First-principles data

We ran rev-vdW-DF2 on the reaction IrCp(CO)2* → IrCp(CO)* + CO* on Ir(111) precovered with 1.9 (Cp) per nm² (A = 1.61 nm²) (remark: this method missed its lab check on clean surfaces' barriers; the layer has a lower arrangement that the search missed) and found that its TS energy vs. gas-phase reactant is -2.96 eV and its ΔΔE_TS (covered − clean, each vs. gas phase) is 0.27 eV. We ran optB88-vdW//rev-vdW-DF2 on the reaction Ru(CH2CHCHCH2)(PhEt)* → Ru(CH2CHCHCH)(PhEt)* + H* on Ru(10-15) precovered with 1.2 PhEt per nm² (1.69 nm² cell, PhEt: ethylbenzene) (remark: the same calculation in rev-vdW-DF2 missed its lab check on clean surfaces' barriers) and found that its TS energy vs. gas-phase reactant is -4.34 eV.